[WC] USbAs [#129]: electronic density of states near the Fermi level (within about 0.2 eV) = 2.286 states/eV per atom, degree of spin polarisation around EF = 78.93 %, highest spin magnetic moment among all atomic sites = 1.370 μ_B
[HSE06] W2Ru3Ni [#8], -2.4% (100) biaxial strain: electronic density of states near the Fermi level (within about 0.2 eV) = 0.704 states/eV per atom, energy relative to the unstrained structure = 14.27 meV/atom, average in-plane stress (σxx + σyy)/2 (tensile > 0) = -6.708 GPa
[revTPSS] Mn6FeGaO2 [#225]: electronic density of states near the Fermi level (within about 0.2 eV) = 0.503 states/eV per atom, degree of spin polarisation around EF = 13.03 %, highest spin magnetic moment among all atomic sites = 3.177 μ_B
[SCAN] B19 WIr, [001], [100] shear strain component = +3.38%: electronic density of states near the Fermi level (within about 0.2 eV) = 0.571 states/eV per atom, average Fermi velocity = 5.590 10⁵ m/s
[PBEsol] CaLaN [P4/nmm], on the lattice of BaLaN: electronic density of states near the Fermi level (within about 0.2 eV) = 0.543 states/eV per atom
[r²SCAN+SOC] Nb3W2 [I4/mmm]: electronic density of states near the Fermi level (within about 0.2 eV) = 0.810 states/eV per atom
[PBEsol] L10 NiPd: electronic density of states near the Fermi level (within about 0.2 eV) = 1.619 states/eV per atom, average Fermi velocity = 2.751 10⁵ m/s, degree of spin polarisation around EF = -74.52 %, arithmetic mean of the Voigt and Reuss shear moduli = 81.78 GPa, Hill Young's modulus EH = 217.0 GPa, elastic constant C11 = 320.1 GPa
[vdW-DF-cx] Sc3RhIr2Ge3 [Amm2]: electronic density of states near the Fermi level (within about 0.2 eV) = 0.336 states/eV per atom